Formula	Space group	Case	Functional	Remark	Calculated energy gap [eV]
In4GaTe3Se2	R3m	(010) surface, 4.2 Å film	HSE06 hybrid DFT	doubtful	0.63
Br6 Na1 Ta1	No. 12	-	HISS+SOC	-	3.25